First-principles data

MgTi2C (R3m) was studied in PET-OMat-S (machine-learned potential), where its C44 equals 27.68 GPa and its ν_VRH equals 0.262.
rock-salt ZrN (Fm-3m) (+3% uniaxial strain along [111], other dimensions held) was studied in DFT-r2SCAN, where its phonon-limited basal-plane resistivity at 300 K equals 17.19 μΩ-cm, its phonon-limited resistivity along the c axis at 300 K equals 17.47 μΩ-cm, its λe-ph equals 0.910 and its mean free path of electrons at 300 K equals 4.213 nm. As measured, unstrained ZrN (Fm-3m) has an electron–phonon coupling constant of 0.67. As measured, unstrained ZrN (cubic (A1), Fm-3m) has a resistivity of 13.6 μΩ cm. As measured, unstrained ZrN (cubic, Fm-3m) has a resistivity of 21.1 μΩ cm.
ZnHfN2 (R-3m) was studied in DFT-HSE06, where its computed direct gap Eg,dir equals 2.936 eV.
Within DFT-PBEsol, NaBeAs (P63/mmc) is found to have a ΔHf of -0.38 eV/atom.
Within HSEsol, Sr2IrRuFe2Sn4 (C222) is found to have a net magnetization of 0.65 μB/atom.
AlGa3GeSb2Te (Cm) was studied in r2SCAN+D3(BJ), where its volume equals 27.4 Å³/atom.
PtPd5 (P-6m2) (using the PtAg5 cell parameters) was studied in DFT-HSE06, where its computed VBM–CBM gap equals 0.00 eV.
α-Bi2SeO5 (Aem2) (+1.6% biaxial strain in the (100) plane) was studied in r2SCAN+D3(BJ), where its longest O–X distance (X = first-shell neighbor) equals 2.458 angstrom and its strain perpendicular to the (100) plane equals -1.380 %.